Calculated properties

interface between Ni(001) and B2O3(01−11) (trigonal boria structure)
functional: r2SCAN+rVV10 with HSE06 band edges
Schottky barrier to the conduction band: 3.36 eV

face-centered cubic Pb(100)/tetragonal K2MgH4(001) interface
functional: r2SCAN+rVV10 with HSE06 band edges
remark: this method failed a lab check: a barrier's change between two metals on one substrate
Schottky barrier to the conduction band: 2.75 eV
Schottky barrier to the valence band: 1.86 eV

face-centered cubic Pd(111)/cubic K2PtCl6(110) interface, fit 3
functional: r2SCAN+rVV10 with HSE06 band edges
remark: this method failed a lab check: a barrier's change between two metals on one substrate
Schottky barrier to the conduction band: 0.323 eV
Schottky barrier to the valence band: 2.60 eV

body-centered cubic Nb(110)/rhombohedral MgPdF6(01-12) interface
functional: r2SCAN+rVV10 with HSE06 band edges
remark: this method failed a lab check: a barrier's change between two metals on one substrate
Schottky barrier to the conduction band: 0.857 eV
Schottky barrier to the valence band: 3.38 eV

interface between Ni(001) and ZrO2(101) (tetragonal zirconia structure)
functional: r2SCAN+rVV10 with HSE06 band edges
Schottky barrier to the conduction band: 1.81 eV
expt.: Ni on ZrO2: Schottky barrier for electrons = 3.2 eV (ALD film on (100) Si, internal photoemission)

face-centered cubic Al(110)/sillenite-type Bi12SiO20(110) interface, fit 3
functional: r2SCAN+rVV10 with HSE06 band edges
remark: this method failed a lab check: a barrier's change between two metals on one substrate
Schottky barrier to the conduction band: 0.952 eV
Schottky barrier to the valence band: 2.42 eV

1L-HfSe2/Tl(0001) interface
functional: r2SCAN+rVV10 with HSE06 band edges
remark: this method failed a lab check: a barrier's change between two contacts, against spectra
Schottky barrier to the conduction band: 0.185 eV
Schottky barrier to the valence band: 0.951 eV

hexagonal Zr(10-10)/orthorhombic CdP2(100) interface
functional: r2SCAN+rVV10 with HSE06 band edges
remark: this method failed a lab check: a barrier's change between two metals on one substrate
Schottky barrier to the conduction band: 0.893 eV
Schottky barrier to the valence band: 1.22 eV

Pm-3m RuAl(100) on Pnma PbCl2(100)
functional: r2SCAN+rVV10 with HSE06 band edges
remark: this method failed a lab check: a barrier's change between two metals on one substrate
Schottky barrier to the conduction band: 2.21 eV
Schottky barrier to the valence band: 2.04 eV

face-centered cubic Pt(111)/t-ZrO2(101) interface
functional: r2SCAN+rVV10 with HSE06 band edges
remark: this method failed a lab check: a barrier's change between two metals on one substrate
Schottky barrier to the conduction band: 2.63 eV
Schottky barrier to the valence band: 3.07 eV

monoclinic Ta2Te3(20-1)/tetragonal K2PdCl4(100) interface
functional: r2SCAN+rVV10 with HSE06 band edges
remark: this method failed a lab check: a barrier's change between two metals on one substrate
Schottky barrier to the conduction band: 1.68 eV
Schottky barrier to the valence band: 1.36 eV

tetragonal NbAs(101)/orthorhombic YF3(010) interface
functional: r2SCAN+rVV10 with HSE06 band edges
remark: this method failed a lab check: a barrier's change between two metals on one substrate
Schottky barrier to the conduction band: 3.45 eV
Schottky barrier to the valence band: 6.86 eV

interface between CuPd(110) and MgWO4(010) (wolframite structure)
functional: r2SCAN+rVV10 with HSE06 band edges
Schottky barrier to the conduction band: 1.18 eV

face-centered cubic Pt(100)/post-perovskite CaPtO3(010) interface, fit 2
functional: r2SCAN+rVV10 with HSE06 band edges
remark: this method failed a lab check: a barrier's change between two metals on one substrate
Schottky barrier to the conduction band: 2.08 eV
Schottky barrier to the valence band: 1.03 eV

interface between Sb and AlAs(110)
functional: r2SCAN with HSE06 band edges
remark: this method failed a lab check: a barrier's change between two contacts on one III–V crystal; this method failed a lab check: a barrier's change between two nitrides or other such compounds on Si or Ge
Schottky barrier to the conduction band: 0.832 eV
Schottky barrier to the valence band: 1.16 eV

face-centered cubic Au(111)/γ-Sr2GeSe4(010) interface, fit 3
functional: r2SCAN+rVV10 with HSE06 band edges
remark: this method failed a lab check: a barrier's change between two metals on one substrate
Schottky barrier to the conduction band: 1.51 eV
Schottky barrier to the valence band: 1.12 eV

Fm-3m Pd(100) on Pnma SrGd2O4(001)
functional: r2SCAN+rVV10 with HSE06 band edges
remark: this method failed a lab check: a barrier's change between two metals on one substrate; 4f levels left out
Schottky barrier to the conduction band: 2.68 eV
Schottky barrier to the valence band: 2.41 eV

orthorhombic Pd3Te2(010)/tetragonal HgCdTe2(100) [zincblende (110)] interface
functional: r2SCAN+rVV10 with HSE06 band edges
remark: this method failed a lab check: a barrier's change between two metals on one substrate
Schottky barrier to the conduction band: -0.0793 eV
Schottky barrier to the valence band: 0.512 eV

face-centered cubic Au(111)/orthorhombic Y3TaO7(110) interface
functional: r2SCAN+rVV10 with HSE06 band edges
remark: this method failed a lab check: a barrier's change between two metals on one substrate
Schottky barrier to the conduction band: 2.18 eV
Schottky barrier to the valence band: 2.88 eV

interface between Re(0001) and MgO(001) (rock salt structure)
functional: r2SCAN+rVV10 with HSE06 band edges
Schottky barrier to the conduction band: 3.87 eV

hexagonal Pt2Si3(0001)/bixbyite Lu2O3(110) interface
functional: r2SCAN+rVV10 with HSE06 band edges
remark: this method failed a lab check: a barrier's change between two metals on one substrate
Schottky barrier to the conduction band: 1.84 eV
Schottky barrier to the valence band: 3.88 eV

P4/mmm MnPt(110) on P-4m2 CdZnTe2(100) [zincblende (110)]
functional: r2SCAN+rVV10 with HSE06 band edges
remark: this method failed a lab check: a barrier's change between two metals on one substrate
Schottky barrier to the conduction band: 0.286 eV
Schottky barrier to the valence band: 1.24 eV

Cmcm ScSi(111) on I-42m Cu2ZnGeS4(001)
functional: r2SCAN+rVV10 with HSE06 band edges
remark: this method failed a lab check: a barrier's change between two metals on one substrate
Schottky barrier to the conduction band: 0.538 eV
Schottky barrier to the valence band: 1.12 eV

interface between Mo(110) and BeO(10−10) (wurtzite structure)
functional: r2SCAN+rVV10 with HSE06 band edges
Schottky barrier to the conduction band: 5.09 eV

interface between ErSi and Si(110)
functional: r2SCAN with HSE06 band edges
remark: 4f levels left out
Schottky barrier to the conduction band: 0.512 eV
Schottky barrier to the valence band: 0.607 eV
expt.: ErSi on Si: Schottky barrier for electrons = 0.28 eV (film, to inversion layer on p-type Si), Schottky barrier for holes = 0.84 eV (p-type substrate)

3C-Ag(100)/trigonal La2O2Se(01-11) interface
functional: r2SCAN+rVV10 with HSE06 band edges
remark: this method failed a lab check: a barrier's change between two metals on one substrate
Schottky barrier to the conduction band: 1.32 eV
Schottky barrier to the valence band: 1.94 eV

tetragonal Ni3P(110)/cubic Si(110) interface
functional: r2SCAN+rVV10 with HSE06 band edges
remark: this method failed a lab check: a barrier's change between two metals on one substrate
Schottky barrier to the conduction band: 0.538 eV
Schottky barrier to the valence band: 0.578 eV

interface between Sm and CdTe(001)
functional: r2SCAN with HSE06 band edges
remark: this method failed a lab check: a barrier's change between two contacts on one III–V crystal; this method failed a lab check: a barrier's change between two nitrides or other such compounds on Si or Ge; 4f levels left out
Schottky barrier to the conduction band: -0.200 eV
Schottky barrier to the valence band: 1.44 eV

face-centered cubic Al(100)/orthorhombic Ag2SiO3(001) interface
functional: r2SCAN+rVV10 with HSE06 band edges
remark: this method failed a lab check: a barrier's change between two metals on one substrate
Schottky barrier to the conduction band: 0.158 eV
Schottky barrier to the valence band: 1.86 eV

interface between Sb(0001) and CaSnO3(001) (orthorhombic perovskite structure)
functional: r2SCAN+rVV10 with HSE06 band edges
Schottky barrier to the conduction band: 0.819 eV

monolayer ZrS2 on Ir(100)
functional: r2SCAN+rVV10 with HSE06 band edges
remark: the sheet didn't stay whole; this method failed a lab check: a barrier's change between two contacts, against spectra
Schottky barrier to the conduction band: 0.744 eV
Schottky barrier to the valence band: 1.24 eV

face-centered cubic Pt(111)/rhombohedral NdAlO3(0001) interface
functional: r2SCAN+rVV10 with HSE06 band edges
remark: this method failed a lab check: a barrier's change between two metals on one substrate; 4f levels left out
Schottky barrier to the conduction band: 2.59 eV
Schottky barrier to the valence band: 3.09 eV